{"formula": "C_Si near the 4H-SiC(11-20)/SiO2 interface", "case": "depth 6.8 Å in 4H-SiC, interface 1", "xc": "HISS", "remark": "one site in one model; shallow levels aren't counted", "charge state stable throughout the bandgap of 4H-SiC [e]": 0.00}
{"formula": "reaction CO* → C* + O* on Ru/Si-terminated CsCl-type RuSi(110) precovered with 6.2 CO per nm²", "case": "surface cell area 0.97 nm²", "xc": "rev-vdW-DF2", "remark": "the surface itself rearranges", "C-O bond length in the transition state (breaking bond) [Å]": 1.92, "ν_imag of the transition state (magnitude, slab frozen) [1/cm]": 362, "net atomic Bader charges summed over the adsorbate in the transition state [e]": -2.66, "ZPVE correction to the forward barrier height [eV]": -0.06}
{"formula": "solid Ti2(C7H17N2O)2(OiPr)6 (C7H17N2O has SMILES CN(C)CC([O-])CN(C)C)", "case": "hypothetical molecular solid isotypic with the zirconium analogue, ordered approximant of a disordered crystal, C2/c, Z(primitive) = 4", "xc": "rev-vdW-DF2", "average Ti–O bond length [Å]": 1.980, "average Ti–N bond length [Å]": 2.934, "mean bridged Ti–Ti separation [Å]": 3.029, "shortest intermolecular d(N···H) [Å]": 2.37, "shortest intermolecular d(C···H) [Å]": 2.68, "closest intermolecular H···H contact [Å]": 2.21}
{"formula": "indium aluminum phosphide InAlP2", "sg": "P-4m2, no. 115", "case": "Au interstitial (Au_i)", "xc": "DD-RSH-CAM", "remark": "a lower state may be missing; a charge may not be stable; this method missed its lab check on levels", "zero-phonon line energy E_ZPL for capture of a hole by the defect with charge 0 [eV]": 1.72, "d_FC (hole capture, initial charge state 0) [eV]": 0.53, "average phonon energy for hole capture in charge state 0 [meV]": 21, "classical NMP hole-capture barrier (initial charge state 0) [eV]": 0.67, "emission peak energy for radiative hole capture in charge state 0 [eV]": 1.19, "PL band width W(300 K) for hole capture by the 0 state [eV]": 0.40}
{"formula": "TiO2 in the anatase structure with 1 interstitial B accompanying 3 B-for-Ti substitution per 12 formula units", "case": "energetically preferred among sampled configurations, mechanically free, P1 structure, axes a ≤ b of the anatase parent cell", "xc": "GGA-PBEsol", "remark": "not checked against measurements", "unit-cell edge length a [Å]": 3.750, "b [Å]": 3.788, "cell parameter along the c axis [Å]": 9.830, "cell volume per formula unit [Å³]": 34.90, "largest deviation of α, β or γ from 90° [°]": 1.5}
{"formula": "pristine molybdenum (110) substrate", "case": "C atom (in CH3; bonded to 3 H, and to 3 Mo of the surface) of reacted ZnMe2 (split into CH3Zn (on Mo) and CH3 (on Mo)), adsorbed at a surface density of 0.89 × 10¹⁴ per cm²", "xc": "r2SCAN+rVV10", "remark": "other products may be lower", "minimum bond distance r_min(C–H) [Å]": 1.11, "C-H bond length (max) [Å]": 1.12, "length of the shortest bond from carbon to surface molybdenum [Å]": 2.28, "d_max(C–Mo_surf) [Å]": 2.43, "z − z(top heavy atom of the adsorbate-free surface) [Å]": 1.8}
{"formula": "Si2N2O", "sg": "Cmc21", "case": "C on N's site next to N on O's site, charge -1, spin 1/2, about C1 symmetry, nucleus: Si with 3 N at 1.62 to 1.76 Å and 1 C at 1.82 Å, 1.82 Å from the atom with the most spin", "xc": "r2SCAN on HSE06 geometries", "remark": "the isotropic part lacks core polarization", "isotropic ²⁹Si hyperfine parameter A_iso [MHz]": 25.7, "²⁹Si dipolar hyperfine coupling T (A∥ = a_iso + 2T) [MHz]": 0.79}
{"formula": "aqueous-phase reaction SiF3-SiF3 + HF2⁻ (Si–Si cleavage, Si cluster model)", "case": "plus 3 explicit H2O, etchant conc. 1 M, proceeding associatively", "xc": "ωB97M-V/C-PCM//B3LYP-D4", "remark": "this method missed its lab check; the change with temperature is unreliable", "log10 of the pseudo-first-order Eyring rate constant per bond in s⁻¹ at 80 °C and 1 mol/L etchant": 8.0}
{"formula": "C on N's site with added H near the interface of SiO2 on the polar faces of GaN", "case": "SiO2/GaN interface 1, gallium-polar (0001) orientation of the GaN, 3.9 Å into the GaN", "xc": "HSE", "remark": "one site in one model; this method missed its lab check", "C-13 Fermi contact hyperfine constant A_iso of the most spin-polarized atom, charge state +1 [MHz]": 48.5}
{"formula": "amorphous InZnO_x (In/Zn = 2/1)", "case": "Zn atom (neighbours O at 1.92, 1.93, 1.93 and 2.25 Å; nearest metal In at 3.23 Å; 2.86 Å from the defect) at interstitial H (charge +1; as a hydroxyl; nearest metals In at 2.5 Å, In at 2.6 Å, Zn at 2.7 Å, In at 2.8 Å and Zn at 2.9 Å)", "xc": "r²SCAN", "remark": "such values missed their lab check; a learned potential made the glass", "zinc-67 quadrupolar coupling C_Q [MHz]": 35.7, "electric-field-gradient (EFG) asymmetry η": 0.32}
{"formula": "amorphous InGaZnO4", "case": "Ga atom (with a share of the trapped electrons; neighbours O at 1.85, 1.87 and 1.91 Å; nearest metal In at 2.68 Å; 3.06 Å from the defect) at an O vacancy holding one H (charge -1; as H on metal; the missing O was bonded to 1 In, 2 Ga and 1 Zn; nearest metals Zn at 1.9 Å, Ga at 1.9 Å, In at 2.5 Å, Ga at 2.9 Å and Ga at 3.1 Å)", "xc": "r²SCAN", "remark": "not checked against measurements; a learned potential made the glass; it may ionize in a larger cell; metals trap two of the electrons, and in HSE06 such forms are almost never as stable as charge +1; includes a lasting rearrangement of the glass; without the cell's charged background, about 0.2 eV higher per unit of positive charge; with the core hole its sign may differ", "initial-state Ga 1s core-level binding energy shift relative to the Ga average in the defect-free film [eV]": -0.21, "initial-state Ga 1s core-level binding energy shift relative to the same atom in the defect-free structure [eV]": -0.36}
{"formula": "vapor-phase conversion of VCl4 to V(CH3N(CH3)NH)Cl3 by protonolysis with (CH3)2NNH2 (byproduct HCl)", "xc": "PBE0-D3(BJ)//ωB97X-D3(BJ)", "remark": "the same calculation in ωB97M-V missed its lab check on activation energies", "enthalpic barrier at 298 K from infinitely separated reactants along the doublet reaction path [kJ mol⁻¹]": -30.3}
{"formula": "free-standing (-111) slab of monoclinic (P21/c) HfO2 with 6 cation layers", "case": "adsorbate density 2 H2O/44 Å² on each face", "xc": "LDA on r2SCAN+rVV10 geometries", "remark": "the same calculation in r2SCAN+rVV10 missed its lab check", "surface energy γ (mean of both faces, relative to the crystal and free H2O at 0 K) [J/m²]": 0.11, "adsorption energy per H2O relative to the bare film (negative if favorable) [eV]": -1.744}
{"formula": "free-standing (010) slab of polar orthorhombic (Pca21) ZrO2 with 6 cation layers", "case": "polar axis ∥ c, 1 O removed and 1 NH put in instead at each surface of a 27 Å² cell", "xc": "r2SCAN+rVV10", "remark": "not checked against measurements; the bare film is only metastable; sensitive to the arrangement of H", "IE shift vs. bare film (from bulk E_v, avg. of both faces) [eV]": -0.84}
{"formula": "amorphous InZnO_x (In/Zn = 1/5)", "case": "O atom (bonded to 2 In and 2 Zn at 1.96 to 2.35 Å), quenched, defect-free, sample ID 6", "xc": "r²SCAN", "remark": "such values missed their lab check; a learned potential made the glass", "nuclear quadrupole coupling constant C_Q of ¹⁷O [MHz]": -2.45, "electric-field-gradient (EFG) asymmetry η": 0.70}
{"formula": "zincblende GaAs", "sg": "F-43m, no. 216", "case": "As monovacancy neighboring N incorporated on the As sublattice (V_As–N_As), total magnetic moment 0 μB for q = +1 and 1 μB for q = 0", "xc": "DD-r2SCAN + one-dimensional multiphonon theory with HSE06 coupling", "remark": "one charge is never the lowest (negative U); such values missed their lab check badly, and real capture can be far faster", "direct nonradiative multiphonon hole capture cross section at T = 300 K, initial charge state 0 [cm²]": 1.7e-15}
{"formula": "rock-salt MgO with 4 Zn for Mg in 16 formula units", "case": "one quasi-random cell, stress-free, space group Fmm2", "xc": "r2SCAN+rVV10", "remark": "not checked against measurements", "VBM O fraction": 0.69, "VBM Zn fraction": 0.30, "normalized projection of the CBM onto O atoms": 0.45, "normalized projection of the CBM onto Zn atoms": 0.34, "normalized projection of the CBM onto Mg atoms": 0.20}
{"formula": "an O vacancy in amorphous In-Ga oxide (In:Ga = 2:1)", "case": "29 sampled sites that can trap electrons, Fermi level at the conduction band minimum", "xc": "HSE", "remark": "a learned potential made the glass; not checked against measurements", "percentage of sites favoring the +2 charge state energetically [%]": 90, "percentage of sites favoring the 0 charge state energetically [%]": 7, "percentage of sites favoring the +1 charge state energetically [%]": 3}
{"formula": "amorphous In-Ga-Zn oxide (In:Ga:Zn = 2:1:3)", "case": "O atom (neighbours Ga at 1.89 Å (which has 5 O), Zn at 2.07 Å (4 O), In at 2.13 Å (5 O); 2.5 Å from the defect) at interstitial H (charge -1; as H on metal; nearest metals In at 1.8 Å, Ga at 1.9 Å, Zn at 2.5 Å, Zn at 3.2 Å and In at 3.3 Å)", "xc": "r2SCAN ΔSCF", "remark": "not checked against measurements; a learned potential made the glass; usually not the lowest form at this charge; includes a lasting rearrangement of the glass; without the cell's charged background, about 0.2 eV higher per unit of positive charge", "E_B(O 1s) − ⟨E_B(O 1s, defect-free film)⟩ [eV]": -0.82}
{"formula": "indium aluminum arsenide InAl3As4", "sg": "P-43m, no. 215", "case": "F interstitial (F_i), alloy with an ordered atomic arrangement", "xc": "HSE", "shortest F–Al bond length, q = +1 [Å]": 1.76, "shortest F–Al bond length, q = -1 [Å]": 1.96}
{"formula": "HfSiO4", "sg": "I4_1/amd, no. 141", "case": "Sr incorporated on the Hf sublattice (Sr_Hf), Δμ_i = 0 for all elements, relative to the elemental phases", "xc": "HSE", "remark": "a hybrid suits this metal reservoir poorly; not checked against measurements", "ΔH_f (E_F = E_VBM + E_g/2) [eV]": 4.32, "favoured charge state with the Fermi energy at the middle of the band gap [e]": -2, "formation energy E_f of the defect with charge 0 for a Fermi level at the top of the valence band [eV]": 9.78, "formation energy E_f of the defect with charge -2 for a Fermi level at the top of the valence band [eV]": 11.57}
{"formula": "wurtzite AlN", "sg": "P6_3mc, no. 186", "case": "Sr incorporated on the Al sublattice (Sr_Al), charge +1, spin 1, about Cs symmetry, nucleus: Sr with 5 N at 2.28 to 2.90 Å, part of the defect, 2.3 Å from the atom with the most spin", "xc": "r2SCAN on HSE06 geometries", "⁸⁷Sr quadrupolar coupling constant C_Q [MHz]": -73.1, "N↑ − N↓ in the atom's Voronoi cell [electrons]": 0.104}
{"formula": "B solute at the Σ9(221)[1-10] STGB in bcc W", "case": "1 solute atom per 0.90 nm²", "xc": "r²SCAN", "remark": "only its sign was checked against measurements", "ΔW_sep per solute atom (Rice-Wang), solute at the most stable site of either fracture surface, negative for embrittlement [eV]": 0.61, "solute-induced change in work of separation, with the solute at its most stable site on either fracture surface [J/m²]": 0.11}
{"formula": "cubic Y2O3", "sg": "Ia-3, no. 206", "case": "Zn incorporated on the Y sublattice (Zn_Y), charge +1, spin 1, on the Y site with 6 O at a mean 2.28 Å, about C2 symmetry, nucleus: Y with 6 O at 2.23 to 2.36 Å, 2.36 Å from the atom with the most spin, mean of 2 alike", "xc": "r2SCAN on HSE06 geometries", "remark": "a lower, rearranged state exists", "N↑ − N↓ in the atom's Voronoi cell [electrons]": -0.007}